{"formula": "Ni₂Se(010) surface", "sg": "Cmcm", "xc": "r²SCAN", "work function φ [eV]": 4.83}
{"formula": "eta-Hf3N2", "sg": "R-3m", "case": "(01-18) surface", "xc": "r²SCAN", "work function φ [eV]": 2.75}
{"formula": "DyPt₂Si₂(100) surface", "sg": "P4/nmm", "xc": "r²SCAN", "work function φ [eV]": 4.35}
{"formula": "AsBr₆HgRb₂(110) surface", "sg": "Fm3̄m", "xc": "r²SCAN", "work function φ [eV]": 5.06}
{"formula": "Mg2MnPd6", "sg": "Pnma", "case": "(100) surface", "xc": "r²SCAN", "work function φ [eV]": 4.32}
{"formula": "CePtSi₂(001) surface", "sg": "Cmcm", "xc": "r²SCAN", "work function φ [eV]": 3.92}
{"formula": "IrNiZr(101̄0) surface", "sg": "P6₃/mmc", "case": "spin polarization neglected", "xc": "r²SCAN", "work function φ [eV]": 3.28}
{"formula": "CePtZn", "sg": "Pnma", "case": "(110) surface", "xc": "r²SCAN", "work function φ [eV]": 3.23}
{"formula": "As₂CaCo₂(001) surface", "sg": "I4/mmm", "xc": "r²SCAN", "work function φ [eV]": 1.92}
{"formula": "Ag₂PrSi₂(103) surface", "sg": "I4/mmm", "xc": "r²SCAN", "work function φ [eV]": 3.98}
{"formula": "Ge₈Ni₇Pt(101̄) surface", "sg": "P1̄", "case": "spin polarization neglected", "xc": "r²SCAN", "work function φ [eV]": 4.63}
{"formula": "Pd13Te2", "sg": "P-1", "case": "(-211) surface", "xc": "r²SCAN", "work function φ [eV]": 4.96}